First-principles data

PET-OMAD-S (machine-learned potential) gives KTaO3 [Pm-3m] (+1.2% shear strain between [110] and [001]) an energy relative to the unstrained cell of 0.526 meV/atom and a shear stress of 1.109 GPa.
r2SCAN+rVV10 predicts that Ac1 F2 I1 [P-3m1, trigonal] (-2.4% uniaxial strain along [1-100], other dimensions held) has an energy relative to the unstrained cell of 5.203 meV/atom and a uniaxial stress, positive in tension of -2.993 GPa.
PET-OMAD-S (machine-learned potential) gives SiO2 (silica) [P6322, hexagonal] (+2.4% uniaxial strain along [0001], other dimensions held) an energy relative to the unstrained cell of 6.432 meV/atom and a uniaxial stress, positive in tension of 5.364 GPa.
DFT-r2SCAN gives CaWO4 (calcium tungstate) [I41/a, tetragonal] (-3% uniaxial strain along [001]) an energy relative to the unstrained cell of 4.454 meV/atom and a uniaxial stress, positive in tension of -3.738 GPa.
PBEsol+D3(BJ) predicts that KF [Fm-3m] (+1.6% biaxial strain in the (111) plane) has an energy relative to the unstrained cell of 1.242 meV/atom and a mean in-plane stress, positive in tension of 0.851 GPa.
PET-MAD-S 1.6 (machine-learned potential) gives Nb4Mn [I4/m] (+3% biaxial strain in the (001) plane, other dimensions held) an energy relative to the unstrained cell of 32.20 meV/atom and a mean in-plane stress, positive in tension of 9.774 GPa.
PET-OMAD-S (machine-learned potential) gives Al1 Mg2 Zn3 [R-3m, rhombohedral] (-0.8% biaxial strain in the (0001) plane) an energy relative to the unstrained cell of 0.772 meV/atom and a mean in-plane stress, positive in tension of -0.934 GPa.
r2SCAN+SOC predicts that AuCd-type MoIr (-2% uniaxial strain along [001]) (remark: doubtful) has an energy relative to the unstrained cell of 9.549 meV/atom.
DFT-PBEsol gives Al2CO (aluminum monoxycarbide) [P-4m2, tetragonal] (+2% biaxial strain in the (001) plane) an energy relative to the unstrained cell of 5.682 meV/atom and a mean in-plane stress, positive in tension of 4.119 GPa.
HSEsol+SOC gives Au1 In1 Ni1 Sn1 [P3m1, trigonal] (+0.75% biaxial strain in the (11-20) plane) (remark: doubtful) an energy relative to the unstrained cell of 0.822 meV/atom.
PET-MAD-S 1.6 (machine-learned potential) gives Al1 Ir1 Li1 Ta1 [F-43m, cubic] (+4.5% biaxial strain in the (001) plane, other dimensions held) an energy relative to the unstrained cell of 66.23 meV/atom and a mean in-plane stress, positive in tension of 14.83 GPa.
PET-MAD-S 1.6 (machine-learned potential) gives LaNi2As2 [I4/mmm] (+1.5% biaxial strain in the (001) plane, other dimensions held) an energy relative to the unstrained cell of 5.624 meV/atom and a mean in-plane stress, positive in tension of 3.373 GPa.
r2SCAN+D3(BJ)-ATM predicts that K1 S2 Y1 [R-3m, rhombohedral] (-1% biaxial strain in the (11-20) plane) has an energy relative to the unstrained cell of 1.678 meV/atom and a mean in-plane stress, positive in tension of -1.072 GPa.
PET-OMat-S (machine-learned potential) predicts that In1 Ti2 [Cmcm, orthorhombic] (-2.25% biaxial strain in the (001) plane, other dimensions held) has an energy relative to the unstrained cell of 14.88 meV/atom and a mean in-plane stress, positive in tension of -6.068 GPa.
Stillinger-Weber (force field) predicts that zinc-blende ZnSe [F-43m, cubic] (+1.5% uniaxial strain along [111]) has an energy relative to the unstrained cell of 1.276 meV/atom and a uniaxial stress, positive in tension of 1.183 GPa.
PET-MAD-S 1.6 (machine-learned potential) predicts that C1 Ge4 Si1 [P3m1, trigonal] (+2.25% uniaxial strain along [1-100], other dimensions held) has an energy relative to the unstrained cell of 4.176 meV/atom and a uniaxial stress, positive in tension of 3.168 GPa.